SrCa2Au (P4/mmm), neutral vacancy on the calcium sublattice, 32-atom cell; r2SCAN; average outward movement of the atoms coordinating the defect site 0.055 Å; largest displacement of a host atom 0.761 Å
Mg2LaPt2 (P4/mmm), neutral lanthanum-on-magnesium antisite, 30-atom cell; r2SCAN; average outward movement of the atoms coordinating the defect site 0.136 Å; largest displacement of a host atom 0.159 Å
ZrSnS3Se (Cm), neutral S vacancy (site 3 of 3), 36-atom cell; r2SCAN+D3(BJ); average outward movement of the atoms coordinating the defect site 0.359 Å; largest displacement of a host atom 0.382 Å
Cd5ZnS4Se2 (Cm), neutral Cd vacancy (site 4 of 5), 24-atom cell; r2SCAN; average outward movement of the atoms coordinating the defect site -0.103 Å; largest displacement of a host atom 0.155 Å
Ca2GeP2 (Cmc21), neutral vacancy on the germanium sublattice, 30-atom cell; r2SCAN; average outward movement of the atoms coordinating the defect site 0.058 Å; largest displacement of a host atom 0.293 Å
Y3Sc2In2N7 (R3m), neutral yttrium-on-scandium antisite (site 2 of 2), 42-atom cell; r2SCAN; average outward movement of the atoms coordinating the defect site 0.073 Å; largest displacement of a host atom 0.086 Å
Fe3CoPtNi3 (Fmmm), neutral iron-on-nickel antisite (site 3 of 3), 32-atom cell; PBEsol; average outward movement of the atoms coordinating the defect site 0.007 Å; largest displacement of a host atom 0.014 Å
Pt2SnBi (P-6m2), neutral bismuth-on-platinum antisite, 32-atom cell; r2SCAN; average outward movement of the atoms coordinating the defect site 0.164 Å; largest displacement of a host atom 0.227 Å
Si5C3 (P3m1), neutral carbon-on-silicon antisite (site 5 of 5), 32-atom cell; r2SCAN; average outward movement of the atoms coordinating the defect site -0.199 Å; largest displacement of a host atom 0.288 Å
La8Sn5Te (I-4), neutral tin-on-lanthanum antisite (site 1 of 2), 28-atom cell; r2SCAN; average outward movement of the atoms coordinating the defect site -0.024 Å; largest displacement of a host atom 0.465 Å
Ge5S2Se2Te (Cm), neutral tellurium-on-selenium antisite (site 2 of 2), 30-atom cell; PBEsol; average outward movement of the atoms coordinating the defect site 0.085 Å; largest displacement of a host atom 0.142 Å
MgYGaS4 (Imma), neutral vacancy on the sulfur sublattice (next to 1 Ga, 1 Mg and 2 Y), 28-atom cell; r2SCAN; average outward movement of the atoms coordinating the defect site -0.033 Å; largest displacement of a host atom 0.583 Å